Relaxed structures from a DFT study of the etch step (*O)SiF3 + CH3F(g) → *OCH3 + SiF4(g) (CH3F breaking the last Si-O back bond; once the site has reacted with 2 HF) on amorphous SiO2 with 4.1 F per nm²

They can include metastable forms, forms that only their symmetry keeps from distorting, and reference structures, such as a clean host or a free molecule. Many lattices were held, and may come from another functional. Learned potentials proposed many of the starting structures, and made any amorphous part.

A slab (7 F, 7 H, 54 O and 29 Si atoms), relaxed in r2SCAN+rVV10 with the first 34 atoms held:
97
Lattice="12.0481 0 0 -0.1842 12.0409 0 0 0 25" pbc="T T F"
H 6.495 8.504 6
H 1.397 2.37 6.221
H 5.891 4.253 6.189
H 11.44 11.547 6.235
O 0.269 11.591 6.618
O 0.771 2.226 6.933
O 8.161 3.645 7.092
H 10.633 4.226 7.212
Si 6.606 3.958 7.436
Si 6.571 8.685 7.449
Si 0.771 0.764 7.654
O 7.192 10.182 7.744
H 2.94 4.14 7.884
Si 9.444 3.98 8.027
O 5.941 2.668 8.148
O 7.549 7.546 8.092
O 5.076 8.57 8.086
O 2.237 0.405 8.21
O 6.488 5.182 8.481
O 9.145 0.083 8.704
O 11.695 0.874 8.784
O 9.067 5.368 8.81
O 3.884 10.753 8.875
O 9.703 2.679 8.951
Si 7.654 6.183 8.968
Si 7.948 10.878 9.001
Si 3.326 0.06 9.347
Si 10.2 1.178 9.301
Si 4.285 9.267 9.312
O 8.806 9.659 9.647
O 2.968 8.441 9.835
O 6.863 11.426 10.101
O 5.329 9.28 10.562
O 2.308 11.819 10.685
Si 2.959 4.267 9.352
O 2.982 5.865 9.496
Si 5.348 2.512 9.639
O 4.483 1.146 9.66
O 4.332 3.704 10.008
O 1.728 3.572 10.176
O 7.334 6.468 10.525
O 6.625 2.628 10.625
Si 2.865 7.022 10.589
O 10.256 1.045 10.905
Si 9.232 9.516 11.213
O 1.447 6.796 11.341
O 10.769 9.919 11.422
O 4.163 7.037 11.576
Si 1.286 3.249 11.718
Si 7.129 11.548 11.708
O 11.72 3.081 11.766
O 9.002 8.022 11.764
Si 7.544 2.539 11.95
O 9.046 3.154 11.884
Si 4.991 8.404 11.924
Si 10.383 2.206 12.04
Si 7.683 7.108 11.959
Si 2.036 0.271 12.145
O 8.289 10.503 12.084
O 7.784 0.964 12.197
O 2.025 1.893 12.235
O 0.345 11.787 12.3
O 6.43 7.983 12.525
O 1.701 4.528 12.65
Si 11.606 10.44 12.698
O 5.864 11.289 12.7
Si 1.22 6.074 12.78
O 4.028 9.242 12.908
O 8.015 5.963 13.041
O 0.57 9.238 13.084
O 6.724 3.199 13.175
O 11.733 6.115 13.336
O 2.776 11.594 13.268
O 10.425 1.512 13.484
O 2.016 7.059 13.818
F 4.252 2.97 13.898
O 10.645 10.91 13.917
Si 3.411 10.279 13.986
Si 5.736 2.705 14.337
Si 1.265 8.431 14.314
Si 5.844 11.622 14.299
Si 10.756 0.365 14.579
O 5.935 1.142 14.636
Si 8.443 5.823 14.582
F 8.798 4.321 14.871
Si 11.317 6.55 14.859
O 9.723 6.74 14.933
O 2.352 9.465 14.916
O 4.608 10.819 14.933
F 7.182 11.085 14.955
F 0.14 0.709 15.151
O 0.059 7.912 15.279
F 7.257 6.26 15.505
F 6.007 3.524 15.64
H 8.734 11.91 15.733
O 9.719 0.398 15.798
F 11.743 5.399 15.844

A slab (7 F, 7 H, 54 O and 29 Si atoms), relaxed in r2SCAN+rVV10 with the first 34 atoms held:
97
Lattice="12.0481 0 0 -0.1842 12.0409 0 0 0 22.5" pbc="T T F"
H 6.495 8.504 6
H 1.397 2.37 6.221
H 5.891 4.253 6.189
H 11.44 11.547 6.236
O 0.269 11.591 6.618
O 0.771 2.226 6.933
O 8.161 3.645 7.092
H 10.633 4.226 7.212
Si 6.606 3.958 7.436
Si 6.571 8.685 7.449
Si 0.771 0.764 7.654
O 7.192 10.182 7.744
H 2.94 4.14 7.884
Si 9.444 3.98 8.027
O 5.941 2.668 8.148
O 7.549 7.546 8.092
O 5.076 8.57 8.086
O 2.237 0.405 8.21
O 6.488 5.182 8.481
O 9.145 0.083 8.704
O 11.695 0.874 8.784
O 9.067 5.368 8.81
O 3.884 10.753 8.875
O 9.703 2.679 8.951
Si 7.654 6.183 8.968
Si 7.948 10.878 9.001
Si 3.326 0.06 9.347
Si 10.2 1.178 9.301
Si 4.285 9.267 9.312
O 8.806 9.659 9.647
O 2.968 8.441 9.835
O 6.863 11.426 10.101
O 5.329 9.28 10.562
O 2.308 11.819 10.685
Si 2.959 4.266 9.352
O 2.983 5.865 9.494
Si 5.349 2.511 9.639
O 4.484 1.146 9.661
O 4.332 3.703 10.009
O 1.728 3.571 10.176
O 7.333 6.469 10.525
O 6.626 2.627 10.625
Si 2.865 7.021 10.587
O 10.257 1.046 10.905
Si 9.231 9.516 11.214
O 1.447 6.795 11.34
O 10.766 9.921 11.425
O 4.163 7.036 11.574
Si 1.288 3.248 11.719
Si 7.129 11.548 11.707
O 11.722 3.082 11.767
O 9 8.021 11.765
Si 7.545 2.539 11.95
O 9.047 3.154 11.885
Si 4.99 8.404 11.923
Si 10.385 2.207 12.04
Si 7.681 7.108 11.96
Si 2.037 0.271 12.145
O 8.287 10.502 12.084
O 7.784 0.964 12.198
O 2.027 1.893 12.235
O 0.344 11.788 12.301
O 6.429 7.984 12.526
O 1.705 4.527 12.649
Si 11.605 10.442 12.7
O 5.861 11.29 12.697
Si 1.223 6.073 12.779
O 4.025 9.241 12.906
O 8.009 5.962 13.042
O 0.569 9.239 13.084
O 6.724 3.199 13.173
O 11.736 6.11 13.337
O 2.776 11.593 13.268
O 10.428 1.513 13.484
O 2.017 7.059 13.817
F 4.248 2.975 13.887
O 10.649 10.913 13.922
Si 3.41 10.278 13.986
Si 5.73 2.707 14.332
Si 1.265 8.43 14.313
Si 5.839 11.625 14.295
Si 10.753 0.368 14.583
O 5.923 1.145 14.632
Si 8.447 5.817 14.579
F 8.813 4.315 14.858
Si 11.317 6.547 14.858
O 9.723 6.74 14.925
O 2.352 9.464 14.915
O 4.609 10.817 14.931
F 7.181 11.094 14.949
F 0.132 0.713 15.168
O 0.06 7.908 15.278
F 7.266 6.24 15.515
F 5.998 3.526 15.635
H 8.725 11.911 15.728
O 9.708 0.402 15.794
F 11.737 5.397 15.845

A slab (8 F, 8 H, 54 O and 29 Si atoms), relaxed in r2SCAN+rVV10 with the first 34 atoms held:
99
Lattice="12.0481 0 0 -0.1842 12.0409 0 0 0 22.5" pbc="T T F"
H 6.495 8.504 6
H 1.397 2.37 6.221
H 5.891 4.253 6.189
H 11.44 11.547 6.236
O 0.269 11.591 6.618
O 0.771 2.226 6.933
O 8.161 3.645 7.092
H 10.633 4.226 7.212
Si 6.606 3.958 7.436
Si 6.571 8.685 7.449
Si 0.771 0.764 7.654
O 7.192 10.182 7.744
H 2.94 4.14 7.884
Si 9.444 3.98 8.027
O 5.941 2.668 8.148
O 7.549 7.546 8.092
O 5.076 8.57 8.086
O 2.237 0.405 8.21
O 6.488 5.182 8.481
O 9.145 0.083 8.704
O 11.695 0.874 8.784
O 9.067 5.368 8.81
O 3.884 10.753 8.875
O 9.703 2.679 8.951
Si 7.654 6.183 8.968
Si 7.948 10.878 9.001
Si 3.326 0.06 9.347
Si 10.2 1.178 9.301
Si 4.285 9.267 9.312
O 8.806 9.659 9.647
O 2.968 8.441 9.835
O 6.863 11.426 10.101
O 5.329 9.28 10.562
O 2.308 11.819 10.685
Si 2.939 4.274 9.352
O 2.98 5.871 9.499
Si 5.336 2.518 9.638
O 4.485 1.145 9.657
O 4.304 3.696 10.008
O 1.697 3.595 10.177
O 7.349 6.484 10.524
O 6.591 2.672 10.644
Si 2.873 7.026 10.596
O 10.256 1.043 10.905
Si 9.278 9.533 11.197
O 1.461 6.795 11.359
O 10.834 9.887 11.373
O 4.171 7.048 11.579
Si 1.266 3.258 11.719
Si 7.158 11.545 11.709
O 11.702 3.081 11.789
O 9.009 8.056 11.775
O 9.033 3.151 11.881
Si 4.998 8.415 11.931
Si 10.363 2.205 12.036
Si 7.519 2.558 11.962
Si 7.696 7.129 11.957
Si 2.046 0.284 12.144
O 8.408 10.59 12.053
O 7.738 0.985 12.177
O 2.015 1.905 12.222
O 0.349 11.802 12.309
O 6.439 7.99 12.527
O 1.688 4.524 12.666
Si 11.656 10.415 12.655
O 5.976 11.156 12.749
Si 1.237 6.079 12.799
O 4.036 9.255 12.915
O 8.049 5.977 13.025
O 0.642 9.237 13.042
O 6.77 3.259 13.205
O 2.773 11.605 13.266
O 11.749 6.133 13.355
O 10.396 1.483 13.477
F 4.47 2.129 13.696
F 4.652 4.655 13.653
O 2.035 7.056 13.843
O 10.671 10.835 13.879
Si 5.412 3.338 14.045
Si 3.438 10.314 13.988
Si 1.306 8.452 14.305
Si 6.072 11.285 14.385
Si 10.623 0.275 14.513
Si 8.549 5.749 14.528
F 9.087 4.278 14.678
O 6.659 0.701 14.922
Si 11.336 6.599 14.868
O 9.735 6.766 14.936
O 2.377 9.491 14.917
F 7.157 10.236 14.891
O 4.626 10.849 14.937
H 7.601 0.821 15.146
O 0.069 7.973 15.257
F 11.905 0.638 15.357
O 9.316 0.201 15.475
F 7.345 5.935 15.514
F 5.695 3.395 15.578
H 8.888 11.356 15.771
F 11.772 5.478 15.883

A slab (8 F, 8 H, 54 O and 29 Si atoms), relaxed in r2SCAN+rVV10 with the first 34 atoms held:
99
Lattice="12.0481 0 0 -0.1842 12.0409 0 0 0 22.5" pbc="T T F"
H 6.495 8.504 6
H 1.397 2.37 6.221
H 5.891 4.253 6.189
H 11.44 11.547 6.236
O 0.269 11.591 6.618
O 0.771 2.226 6.933
O 8.161 3.645 7.092
H 10.633 4.226 7.212
Si 6.606 3.958 7.436
Si 6.571 8.685 7.449
Si 0.771 0.764 7.654
O 7.192 10.182 7.744
H 2.94 4.14 7.884
Si 9.444 3.98 8.027
O 5.941 2.668 8.148
O 7.549 7.546 8.092
O 5.076 8.57 8.086
O 2.237 0.405 8.21
O 6.488 5.182 8.481
O 9.145 0.083 8.704
O 11.695 0.874 8.784
O 9.067 5.368 8.81
O 3.884 10.753 8.875
O 9.703 2.679 8.951
Si 7.654 6.183 8.968
Si 7.948 10.878 9.001
Si 3.326 0.06 9.347
Si 10.2 1.178 9.301
Si 4.285 9.267 9.312
O 8.806 9.659 9.647
O 2.968 8.441 9.835
O 6.863 11.426 10.101
O 5.329 9.28 10.562
O 2.308 11.819 10.685
Si 2.943 4.271 9.351
O 2.969 5.869 9.495
Si 5.338 2.521 9.637
O 4.484 1.149 9.662
O 4.315 3.707 10.005
O 1.71 3.579 10.175
O 7.36 6.458 10.537
O 6.607 2.681 10.628
Si 2.858 7.024 10.59
O 10.249 1.037 10.904
Si 9.28 9.535 11.198
O 1.442 6.8 11.346
O 10.831 9.886 11.39
O 4.157 7.038 11.577
Si 1.271 3.249 11.718
Si 7.159 11.541 11.709
O 11.708 3.075 11.774
O 9.003 8.056 11.767
Si 7.535 2.557 11.942
O 9.047 3.143 11.895
Si 4.984 8.409 11.921
Si 10.38 2.188 12.046
Si 7.691 7.135 11.961
Si 2.045 0.271 12.149
O 8.408 10.592 12.051
O 7.709 0.985 12.184
O 2.007 1.892 12.228
O 0.36 11.775 12.312
O 6.425 7.995 12.509
O 1.687 4.529 12.651
Si 11.63 10.418 12.69
Si 1.221 6.081 12.787
O 5.987 11.136 12.759
O 4.021 9.253 12.901
O 8.025 6.041 13.101
O 0.597 9.222 13.085
O 6.772 3.263 13.176
F 4.192 3.083 13.346
O 2.8 11.617 13.275
O 11.738 6.128 13.352
O 10.417 1.478 13.482
O 2.036 7.052 13.823
O 10.65 10.873 13.895
Si 3.432 10.302 13.988
Si 5.497 3.573 14.059
Si 1.295 8.432 14.323
F 5.367 5.098 14.373
Si 6.132 11.064 14.39
Si 10.723 0.317 14.578
Si 8.314 6.134 14.682
F 7.122 9.899 14.749
Si 11.34 6.556 14.881
O 2.372 9.48 14.916
O 4.644 10.796 14.942
O 9.757 6.763 14.988
O 6.974 0.337 15.068
F 0.099 0.637 15.189
F 8.219 4.675 15.266
O 0.1 7.908 15.299
H 6.429 1.075 15.366
F 5.588 2.783 15.424
F 7.245 7.016 15.409
H 8.715 0.346 15.584
O 9.668 0.335 15.772
F 11.765 5.392 15.852

A slab (8 F, 8 H, 54 O and 29 Si atoms), relaxed in r2SCAN+rVV10 with the first 34 atoms held:
99
Lattice="12.0481 0 0 -0.1842 12.0409 0 0 0 25" pbc="T T F"
H 6.495 8.504 6
H 1.397 2.37 6.221
H 5.891 4.253 6.189
H 11.44 11.547 6.235
O 0.269 11.591 6.618
O 0.771 2.226 6.933
O 8.161 3.645 7.092
H 10.633 4.226 7.212
Si 6.606 3.958 7.436
Si 6.571 8.685 7.449
Si 0.771 0.764 7.654
O 7.192 10.182 7.744
H 2.94 4.14 7.884
Si 9.444 3.98 8.027
O 5.941 2.668 8.148
O 7.549 7.546 8.092
O 5.076 8.57 8.086
O 2.237 0.405 8.21
O 6.488 5.182 8.481
O 9.145 0.083 8.704
O 11.695 0.874 8.784
O 9.067 5.368 8.81
O 3.884 10.753 8.875
O 9.703 2.679 8.951
Si 7.654 6.183 8.968
Si 7.948 10.878 9.001
Si 3.326 0.06 9.347
Si 10.2 1.178 9.301
Si 4.285 9.267 9.312
O 8.806 9.659 9.647
O 2.968 8.441 9.835
O 6.863 11.426 10.101
O 5.329 9.28 10.562
O 2.308 11.819 10.685
Si 2.939 4.274 9.352
O 2.977 5.87 9.502
Si 5.336 2.518 9.637
O 4.484 1.145 9.657
O 4.304 3.697 10.008
O 1.698 3.592 10.176
O 7.348 6.484 10.524
O 6.591 2.671 10.644
Si 2.872 7.026 10.597
O 10.256 1.043 10.905
Si 9.277 9.533 11.197
O 1.46 6.799 11.362
O 10.833 9.888 11.375
O 4.169 7.048 11.58
Si 1.266 3.258 11.718
Si 7.158 11.546 11.71
O 11.702 3.082 11.787
O 9.01 8.055 11.775
O 9.033 3.154 11.88
Si 4.998 8.415 11.931
Si 10.363 2.206 12.035
Si 7.52 2.559 11.961
Si 7.697 7.129 11.956
Si 2.046 0.283 12.144
O 8.405 10.588 12.054
O 7.741 0.986 12.176
O 2.014 1.906 12.224
O 0.348 11.802 12.31
O 6.439 7.989 12.526
O 1.687 4.526 12.663
Si 11.655 10.416 12.657
Si 1.236 6.08 12.801
O 5.976 11.161 12.751
O 4.038 9.255 12.916
O 8.051 5.978 13.024
O 0.638 9.238 13.047
O 6.77 3.26 13.203
O 2.772 11.604 13.267
O 11.748 6.133 13.36
O 10.395 1.487 13.477
F 4.629 4.624 13.648
F 4.486 2.096 13.675
O 2.036 7.058 13.843
O 10.67 10.839 13.881
Si 5.407 3.317 14.037
Si 3.44 10.314 13.989
Si 1.305 8.452 14.309
Si 6.073 11.287 14.387
Si 10.627 0.281 14.514
Si 8.546 5.756 14.529
F 9.078 4.283 14.686
O 6.662 0.702 14.927
Si 11.335 6.599 14.873
O 9.734 6.77 14.938
O 2.378 9.491 14.919
F 7.159 10.24 14.891
O 4.627 10.851 14.938
H 7.603 0.82 15.153
F 11.916 0.643 15.348
O 0.07 7.973 15.263
O 9.325 0.21 15.482
F 7.34 5.953 15.509
F 5.68 3.373 15.571
H 8.901 11.367 15.786
F 11.765 5.477 15.891

A slab (1 C, 9 F, 11 H, 54 O and 29 Si atoms), relaxed in r2SCAN+rVV10 with the first 34 atoms held:
104
Lattice="12.0481 0 0 -0.1842 12.0409 0 0 0 25" pbc="T T F"
H 6.495 8.504 6
H 1.397 2.37 6.221
H 5.891 4.253 6.189
H 11.44 11.547 6.235
O 0.269 11.591 6.618
O 0.771 2.226 6.933
O 8.161 3.645 7.092
H 10.633 4.226 7.212
Si 6.606 3.958 7.436
Si 6.571 8.685 7.449
Si 0.771 0.764 7.654
O 7.192 10.182 7.744
H 2.94 4.14 7.884
Si 9.444 3.98 8.027
O 5.941 2.668 8.148
O 7.549 7.546 8.092
O 5.076 8.57 8.086
O 2.237 0.405 8.21
O 6.488 5.182 8.481
O 9.145 0.083 8.704
O 11.695 0.874 8.784
O 9.067 5.368 8.81
O 3.884 10.753 8.875
O 9.703 2.679 8.951
Si 7.654 6.183 8.968
Si 7.948 10.878 9.001
Si 3.326 0.06 9.347
Si 10.2 1.178 9.301
Si 4.285 9.267 9.312
O 8.806 9.659 9.647
O 2.968 8.441 9.835
O 6.863 11.426 10.101
O 5.329 9.28 10.562
O 2.308 11.819 10.685
Si 2.946 4.268 9.352
O 2.978 5.865 9.504
Si 5.342 2.511 9.636
O 4.486 1.142 9.656
O 4.317 3.696 9.991
O 1.712 3.581 10.184
O 7.368 6.454 10.542
O 6.608 2.663 10.631
Si 2.871 7.024 10.595
O 10.236 1.031 10.904
Si 9.286 9.528 11.192
O 1.449 6.806 11.344
O 10.846 9.863 11.37
O 4.166 7.047 11.581
Si 1.253 3.25 11.718
Si 7.165 11.538 11.71
O 11.691 3.056 11.761
O 9.009 8.053 11.766
O 9.033 3.148 11.915
Si 4.992 8.417 11.926
Si 10.358 2.188 12.037
Si 7.52 2.555 11.962
Si 7.692 7.136 11.967
O 8.43 10.598 12.046
Si 2.035 0.276 12.144
O 7.735 0.979 12.184
O 1.999 1.901 12.248
O 0.334 11.795 12.291
O 6.44 8.019 12.508
O 1.605 4.53 12.667
Si 11.657 10.404 12.653
Si 1.194 6.092 12.777
O 6.001 11.118 12.756
F 4.245 4.041 12.891
O 4.024 9.249 12.912
F 4.74 1.616 13.075
O 8.025 6.073 13.136
O 0.645 9.236 13.064
O 6.725 3.252 13.189
O 11.707 6.188 13.328
O 2.726 11.575 13.282
O 10.406 1.474 13.482
Si 5.196 3.032 13.62
O 2.023 7.039 13.828
O 10.669 10.822 13.875
Si 3.43 10.301 13.991
Si 1.309 8.435 14.316
Si 6.073 11.277 14.388
Si 10.622 0.258 14.514
F 5.498 5.683 14.466
Si 8.272 6.253 14.716
O 6.644 0.697 14.93
Si 11.325 6.597 14.864
O 2.396 9.455 14.934
F 7.16 10.245 14.924
O 4.622 10.843 14.932
O 9.754 6.814 15.002
H 7.583 0.832 15.148
F 4.946 3.094 15.158
O 0.094 7.946 15.286
F 11.904 0.618 15.36
F 8.095 4.871 15.435
F 7.325 7.313 15.383
O 9.315 0.183 15.475
H 3.733 5.557 15.451
H 4.578 7.14 15.531
C 4.696 6.056 15.558
H 8.848 11.333 15.715
F 11.773 5.428 15.822
H 5.203 5.742 16.47

A slab (1 C, 9 F, 11 H, 54 O and 29 Si atoms), relaxed in r2SCAN+rVV10 with the first 34 atoms held:
104
Lattice="12.0481 0 0 -0.1842 12.0409 0 0 0 25" pbc="T T F"
H 6.495 8.504 6
H 1.397 2.37 6.221
H 5.891 4.253 6.189
H 11.44 11.547 6.235
O 0.269 11.591 6.618
O 0.771 2.226 6.933
O 8.161 3.645 7.092
H 10.633 4.226 7.212
Si 6.606 3.958 7.436
Si 6.571 8.685 7.449
Si 0.771 0.764 7.654
O 7.192 10.182 7.744
H 2.94 4.14 7.884
Si 9.444 3.98 8.027
O 5.941 2.668 8.148
O 7.549 7.546 8.092
O 5.076 8.57 8.086
O 2.237 0.405 8.21
O 6.488 5.182 8.481
O 9.145 0.083 8.704
O 11.695 0.874 8.784
O 9.067 5.368 8.81
O 3.884 10.753 8.875
O 9.703 2.679 8.951
Si 7.654 6.183 8.968
Si 7.948 10.878 9.001
Si 3.326 0.06 9.347
Si 10.2 1.178 9.301
Si 4.285 9.267 9.312
O 8.806 9.659 9.647
O 2.968 8.441 9.835
O 6.863 11.426 10.101
O 5.329 9.28 10.562
O 2.308 11.819 10.685
Si 2.91 4.283 9.35
O 2.946 5.879 9.505
O 4.498 1.136 9.641
Si 5.324 2.523 9.637
O 4.288 3.699 9.94
O 1.671 3.631 10.209
O 7.366 6.472 10.531
O 6.6 2.767 10.638
Si 2.857 7.03 10.606
O 10.199 1.035 10.908
Si 9.319 9.534 11.182
O 10.89 9.829 11.347
O 1.452 6.812 11.388
O 4.153 7.055 11.586
Si 1.201 3.284 11.737
Si 7.17 11.48 11.714
O 11.633 3.063 11.78
O 8.994 8.079 11.782
Si 4.977 8.422 11.925
Si 7.441 2.498 11.97
O 8.956 3.088 12.007
Si 7.684 7.147 11.955
O 8.521 10.656 12.022
Si 2.062 0.315 12.143
Si 10.321 2.169 12.061
O 7.607 0.938 12.208
O 1.956 1.933 12.24
O 0.364 11.802 12.279
F 4.796 1.983 12.434
F 4.105 4.248 12.501
O 6.414 7.979 12.508
Si 11.722 10.386 12.61
O 1.503 4.544 12.726
Si 1.189 6.127 12.835
O 6.092 10.912 12.773
O 4.005 9.27 12.895
O 0.747 9.247 12.991
O 8.037 6.031 13.068
O 6.64 3.129 13.325
O 2.797 11.654 13.274
O 11.709 6.29 13.4
O 10.383 1.414 13.492
Si 4.79 3.247 13.524
O 2.038 7.066 13.882
O 10.755 10.79 13.864
Si 3.47 10.36 13.977
Si 1.37 8.504 14.303
Si 6.221 10.806 14.409
Si 10.865 0.247 14.487
H 8.277 2.529 14.497
Si 8.641 5.957 14.545
F 3.965 2.368 14.568
F 5.127 4.4 14.615
C 7.252 2.848 14.658
F 9.413 4.582 14.661
F 6.934 9.443 14.775
Si 11.311 6.815 14.894
O 9.721 7.1 14.903
O 2.418 9.549 14.928
O 4.695 10.81 14.921
F 0.231 0.615 15.085
H 6.676 2.049 15.115
O 6.994 12.006 15.113
H 7.186 3.76 15.232
O 0.115 8.142 15.277
H 7.951 12.01 15.306
F 7.503 5.981 15.62
O 9.775 0.242 15.703
F 11.646 5.712 15.966
H 9.823 11.79 16.496

A slab (1 C, 9 F, 11 H, 54 O and 29 Si atoms), relaxed in r2SCAN+rVV10 with the first 34 atoms held:
104
Lattice="12.0481 0 0 -0.1842 12.0409 0 0 0 25" pbc="T T F"
H 6.495 8.504 6
H 1.397 2.37 6.221
H 5.891 4.253 6.189
H 11.44 11.547 6.235
O 0.269 11.591 6.618
O 0.771 2.226 6.933
O 8.161 3.645 7.092
H 10.633 4.226 7.212
Si 6.606 3.958 7.436
Si 6.571 8.685 7.449
Si 0.771 0.764 7.654
O 7.192 10.182 7.744
H 2.94 4.14 7.884
Si 9.444 3.98 8.027
O 5.941 2.668 8.148
O 7.549 7.546 8.092
O 5.076 8.57 8.086
O 2.237 0.405 8.21
O 6.488 5.182 8.481
O 9.145 0.083 8.704
O 11.695 0.874 8.784
O 9.067 5.368 8.81
O 3.884 10.753 8.875
O 9.703 2.679 8.951
Si 7.654 6.183 8.968
Si 7.948 10.878 9.001
Si 3.326 0.06 9.347
Si 10.2 1.178 9.301
Si 4.285 9.267 9.312
O 8.806 9.659 9.647
O 2.968 8.441 9.835
O 6.863 11.426 10.101
O 5.329 9.28 10.562
O 2.308 11.819 10.685
Si 2.934 4.272 9.354
O 2.959 5.87 9.499
Si 5.341 2.521 9.639
O 4.484 1.146 9.664
O 4.298 3.694 10.005
O 1.687 3.605 10.19
O 7.362 6.482 10.526
O 6.63 2.687 10.594
Si 2.859 7.025 10.596
O 10.248 1.049 10.908
Si 9.299 9.548 11.191
O 1.45 6.791 11.372
O 10.866 9.865 11.37
O 4.155 7.042 11.578
Si 1.261 3.262 11.73
Si 7.174 11.539 11.715
O 11.697 3.072 11.822
O 8.992 8.085 11.785
O 9.005 3.123 11.947
Si 4.984 8.411 11.921
Si 7.458 2.569 11.977
Si 7.689 7.142 11.955
O 8.49 10.661 12.031
Si 2.071 0.293 12.148
Si 10.346 2.198 12.054
O 7.649 0.988 12.211
O 2.03 1.915 12.226
O 0.377 11.797 12.316
O 6.416 7.975 12.515
Si 11.69 10.402 12.645
O 1.691 4.527 12.688
Si 1.246 6.092 12.824
O 6.061 11.006 12.769
O 4.011 9.256 12.893
O 0.682 9.23 13.025
O 6.565 3.283 13.1
O 8.048 6.018 13.051
O 2.829 11.645 13.27
O 11.777 6.146 13.425
O 10.4 1.451 13.489
O 2.072 7.076 13.842
O 10.731 10.831 13.895
Si 3.476 10.334 13.98
F 4.264 5.062 14.264
Si 1.353 8.476 14.303
Si 6.214 10.908 14.404
Si 10.829 0.294 14.509
C 6.654 3.028 14.503
Si 8.57 5.925 14.556
F 3.388 2.694 14.726
H 5.887 2.309 14.791
H 7.625 2.621 14.787
F 9.159 4.481 14.784
F 7.015 9.588 14.752
Si 11.331 6.692 14.902
O 9.746 6.982 14.881
O 2.4 9.533 14.917
O 4.691 10.788 14.931
H 6.498 3.969 15.032
O 7.084 0.114 15.118
F 0.19 0.644 15.138
H 8.042 0.16 15.299
Si 3.551 4.137 15.3
O 0.131 8.025 15.283
F 2.142 4.717 15.649
F 7.397 6.151 15.574
O 9.713 0.311 15.698
F 11.61 5.596 15.995
H 9.717 11.842 16.492
F 4.399 4.077 16.612

A slab (1 C, 9 F, 11 H, 54 O and 29 Si atoms), relaxed in r2SCAN+rVV10 with the first 34 atoms held:
104
Lattice="12.0481 0 0 -0.1842 12.0409 0 0 0 25" pbc="T T F"
H 6.495 8.504 6
H 1.397 2.37 6.221
H 5.891 4.253 6.189
H 11.44 11.547 6.235
O 0.269 11.591 6.618
O 0.771 2.226 6.933
O 8.161 3.645 7.092
H 10.633 4.226 7.212
Si 6.606 3.958 7.436
Si 6.571 8.685 7.449
Si 0.771 0.764 7.654
O 7.192 10.182 7.744
H 2.94 4.14 7.884
Si 9.444 3.98 8.027
O 5.941 2.668 8.148
O 7.549 7.546 8.092
O 5.076 8.57 8.086
O 2.237 0.405 8.21
O 6.488 5.182 8.481
O 9.145 0.083 8.704
O 11.695 0.874 8.784
O 9.067 5.368 8.81
O 3.884 10.753 8.875
O 9.703 2.679 8.951
Si 7.654 6.183 8.968
Si 7.948 10.878 9.001
Si 3.326 0.06 9.347
Si 10.2 1.178 9.301
Si 4.285 9.267 9.312
O 8.806 9.659 9.647
O 2.968 8.441 9.835
O 6.863 11.426 10.101
O 5.329 9.28 10.562
O 2.308 11.819 10.685
Si 2.942 4.274 9.351
O 2.97 5.871 9.502
Si 5.337 2.52 9.638
O 4.482 1.148 9.658
O 4.309 3.702 10.006
O 1.704 3.587 10.174
O 7.348 6.479 10.524
O 6.59 2.676 10.65
Si 2.865 7.027 10.597
O 10.257 1.043 10.905
Si 9.272 9.533 11.2
O 1.451 6.804 11.359
O 10.822 9.899 11.393
O 4.162 7.046 11.581
Si 1.273 3.259 11.718
Si 7.148 11.537 11.711
O 11.709 3.085 11.779
O 9.007 8.052 11.773
O 9.035 3.146 11.881
Si 4.993 8.414 11.93
Si 10.372 2.207 12.033
Si 7.524 2.549 11.962
Si 7.694 7.127 11.955
Si 2.046 0.284 12.145
O 8.397 10.583 12.056
O 7.731 0.977 12.176
O 2.028 1.91 12.23
O 0.345 11.813 12.308
O 6.431 7.976 12.522
O 1.691 4.532 12.659
Si 11.633 10.442 12.676
O 5.965 11.135 12.741
Si 1.232 6.085 12.799
O 4.03 9.249 12.919
O 8.049 5.972 13.021
O 0.606 9.255 13.076
O 6.777 3.245 13.215
O 2.764 11.598 13.269
O 11.747 6.125 13.368
O 10.42 1.5 13.477
F 4.599 1.935 13.791
F 4.592 4.472 13.842
O 2.027 7.069 13.838
O 10.654 10.891 13.896
Si 3.437 10.314 13.993
Si 5.466 3.202 14.124
Si 1.294 8.459 14.317
Si 6.113 11.137 14.383
Si 8.564 5.719 14.511
Si 10.698 0.331 14.551
F 9.133 4.253 14.636
F 7.059 9.933 14.777
Si 11.336 6.59 14.882
O 9.732 6.741 14.95
O 2.373 9.492 14.925
O 4.627 10.848 14.939
O 6.88 0.464 14.983
H 7.838 0.454 15.205
F 0.002 0.679 15.294
O 0.07 7.96 15.278
F 7.364 5.826 15.517
O 9.489 0.29 15.624
F 5.835 3.214 15.645
F 11.766 5.466 15.901
H 9.593 0.709 16.5
H 8.546 3.236 16.926
H 7.384 1.909 17.247
C 8.207 2.496 17.65
F 9.289 1.619 17.91
H 7.936 2.964 18.595
